Calculated properties

We ran r2SCAN on a Ga atom (bonded to 4 O; 3.89 Å from the defect) at interstitial H (charge -1; as a hydroxyl; nearest metals Ga at 2.4 Å, Zn at 2.5 Å, Zn at 2.5 Å, In at 2.6 Å and In at 3.1 Å) in amorphous InGaZnO4 with a low mass density of 5.24 g cm⁻³ (remark: not checked against measurements; a learned potential made the glass; metals trap two of the electrons, and in HSE06 such forms are almost never as stable as charge +1; includes a lasting rearrangement of the glass; without the cell's charged background, about 0.2 eV higher per unit of positive charge; with the core hole its sign may differ) and found that its initial-state Ga 1s binding-energy shift (relative to its element's mean in the defect-free film) is -0.21 eV and its initial-state Ga 1s binding-energy shift (relative to the same atom without the defect) is -0.20 eV.
We ran r2SCAN on a Ga atom (bonded to 4 O; 3.46 Å from the defect) at interstitial H (charge -1; as a hydroxyl; nearest metals Zn at 2.3 Å, Ga at 2.3 Å, Ga at 2.5 Å, Ga at 3.2 Å and Zn at 3.3 Å) in amorphous GaZnO_x (Ga/Zn = 1/1) (remark: not checked against measurements; a learned potential made the glass; it may ionize in a larger cell; metals trap two of the electrons, and in HSE06 such forms are almost never as stable as charge +1; includes a lasting rearrangement of the glass; without the cell's charged background, about 0.2 eV higher per unit of positive charge; with the core hole its sign may differ) and found that its initial-state Ga 1s binding-energy shift (relative to its element's mean in the defect-free film) is -0.32 eV and its initial-state Ga 1s binding-energy shift (relative to the same atom without the defect) is -0.01 eV.
We ran r2SCAN on a Ga atom (bonded to 4 O; 3.99 Å from the defect) at interstitial H (charge -1; as H on metal; nearest metals In at 1.8 Å, Ga at 2.7 Å, In at 2.9 Å, Ga at 3.3 Å and Ga at 3.7 Å) in amorphous In-Ga-Zn oxide (In:Ga:Zn = 2:2:1) (remark: not checked against measurements; a learned potential made the glass; usually not the lowest form at this charge; includes a lasting rearrangement of the glass; without the cell's charged background, about 0.2 eV higher per unit of positive charge; with the core hole its sign may differ) and found that its initial-state Ga 1s binding-energy shift (relative to its element's mean in the defect-free film) is 0.17 eV and its initial-state Ga 1s binding-energy shift (relative to the same atom without the defect) is -0.04 eV.
When a Ga atom (bonded to 4 O; 2.62 Å from the defect) at interstitial H (charge +1; as a hydroxyl; nearest metals In at 2.5 Å, In at 2.6 Å, Ga at 2.6 Å, In at 2.6 Å and In at 2.7 Å) in amorphous InGaO_x (In/Ga = 2/1) is calculated with r2SCAN (remark: not checked against measurements; a learned potential made the glass; without the cell's charged background, about 0.2 eV higher per unit of positive charge; with the core hole its sign may differ), the initial-state Ga 1s binding-energy shift (relative to its element's mean in the defect-free film) is 0.37 eV and the initial-state Ga 1s binding-energy shift (relative to the same atom without the defect) is 0.26 eV.
When a Ga atom (with a share of the trapped electrons; neighbours O at 1.86, 1.91 and 1.93 Å; nearest metal Ga at 2.43 Å; 2.97 Å from the defect) at interstitial H (charge -1; as a hydroxyl; nearest metals Ga at 2.4 Å, In at 2.6 Å, Ga at 2.9 Å, Ga at 3.0 Å and Ga at 3.1 Å) in amorphous InGaO_x (In/Ga = 1/1) is calculated with r2SCAN (remark: not checked against measurements; a learned potential made the glass; metals trap two of the electrons, and in HSE06 such forms are almost never as stable as charge +1; includes a lasting rearrangement of the glass; without the cell's charged background, about 0.2 eV higher per unit of positive charge; with the core hole its sign may differ), the initial-state Ga 1s binding-energy shift (relative to its element's mean in the defect-free film) is 0.06 eV and the initial-state Ga 1s binding-energy shift (relative to the same atom without the defect) is 0.09 eV.
We ran r2SCAN on a Ga atom (bonded to 4 O; to 5 O without the defect; 3.79 Å from the defect) at an O vacancy (charge +2; the missing O was bonded to 1 Ga and 2 Zn; nearest metals Ga at 1.8 Å, Zn at 2.6 Å, Zn at 3.0 Å, Zn at 3.3 Å and Zn at 3.5 Å) in amorphous indium gallium zinc oxide with an atomic ratio of In:Ga:Zn = 1:3:6 (remark: not checked against measurements; a learned potential made the glass; includes a lasting rearrangement of the glass; without the cell's charged background, about 0.2 eV higher per unit of positive charge; with the core hole its sign may differ) and found that its initial-state Ga 1s binding-energy shift (relative to its element's mean in the defect-free film) is 0.31 eV and its initial-state Ga 1s binding-energy shift (relative to the same atom without the defect) is 0.31 eV.
When a Ga atom (bonded to 4 O; 3.69 Å from the defect) at an O vacancy holding one H (charge -1; as H on metal; the missing O was bonded to 2 Ga and 1 Zn; nearest metals Ga at 1.6 Å, Ga at 1.7 Å, Zn at 2.1 Å, Zn at 2.6 Å and Zn at 3.5 Å) in amorphous GaZnO_x (Ga/Zn = 1/2) is calculated with r2SCAN (remark: not checked against measurements; a learned potential made the glass; metals trap two of the electrons, and in HSE06 such forms are almost never as stable as charge +1; without the cell's charged background, about 0.2 eV higher per unit of positive charge; with the core hole its sign may differ), the initial-state Ga 1s binding-energy shift (relative to its element's mean in the defect-free film) is 0.23 eV and the initial-state Ga 1s binding-energy shift (relative to the same atom without the defect) is 0.03 eV.
When a Ga atom (bonded to 5 O; 3.25 Å from the defect) at an O vacancy (charge 0; the missing O was bonded to 3 Ga; nearest metals Ga at 1.5 Å, Ga at 1.7 Å, Ga at 2.2 Å, Ga at 3.3 Å and Ga at 3.5 Å) in amorphous Ga2O3 is calculated with r2SCAN (remark: not checked against measurements; a learned potential made the glass; with the core hole its sign may differ), the initial-state Ga 1s binding-energy shift (relative to its element's mean in the defect-free film) is 0.18 eV and the initial-state Ga 1s binding-energy shift (relative to the same atom without the defect) is 0.10 eV.
When a Ga atom (neighbours O at 1.77, 1.86, 1.87 and 1.88 Å; nearest metal Zn at 3.03 Å) in amorphous In-Ga-Zn oxide (In:Ga:Zn = 5:1:3) (defect-free, quenched sample 2) is calculated with r2SCAN (remark: not checked against measurements; a learned potential made the glass), the initial-state Ga 1s binding-energy shift (relative to its element's mean in the defect-free film) is 0.01 eV.
When a Ga atom (bonded to 4 O; 3.97 Å from the defect) at an O vacancy (charge 0; the missing O was bonded to 2 Ga and 1 Zn; nearest metals Ga at 1.5 Å, Ga at 1.8 Å, Ga at 3.2 Å, Zn at 3.3 Å and Zn at 3.4 Å) in amorphous indium gallium zinc oxide with an atomic ratio of In:Ga:Zn = 1:1:2 is calculated with r2SCAN (remark: not checked against measurements; a learned potential made the glass; includes a lasting rearrangement of the glass; with the core hole its sign may differ), the initial-state Ga 1s binding-energy shift (relative to its element's mean in the defect-free film) is -0.21 eV and the initial-state Ga 1s binding-energy shift (relative to the same atom without the defect) is -0.03 eV.
We ran r2SCAN on a Ga atom (bonded to 4 O and 1 H; to 4 O without the defect; 1.85 Å from the defect) at interstitial H (charge -1; as H on metal; nearest metals In at 1.8 Å, Ga at 1.9 Å, In at 2.8 Å, In at 3.0 Å and In at 3.2 Å) in amorphous indium gallium zinc oxide with an atomic ratio of In:Ga:Zn = 3:1:1 (remark: not checked against measurements; a learned potential made the glass; usually not the lowest form at this charge; without the cell's charged background, about 0.2 eV higher per unit of positive charge; with the core hole its sign may differ) and found that its initial-state Ga 1s binding-energy shift (relative to its element's mean in the defect-free film) is -0.12 eV and its initial-state Ga 1s binding-energy shift (relative to the same atom without the defect) is 0.01 eV.
We ran r2SCAN on a Ga atom (bonded to 4 O; to 5 O without the defect; 2.38 Å from the defect) at an O vacancy (charge 0; the missing O was bonded to 1 In and 3 Ga; nearest metals Ga at 1.3 Å, In at 2.2 Å, Ga at 2.4 Å, Ga at 3.0 Å and In at 3.5 Å) in amorphous InGaO_x (In/Ga = 1/5) (remark: not checked against measurements; a learned potential made the glass; with the core hole its sign may differ) and found that its initial-state Ga 1s binding-energy shift (relative to its element's mean in the defect-free film) is 0.25 eV and its initial-state Ga 1s binding-energy shift (relative to the same atom without the defect) is 0.11 eV.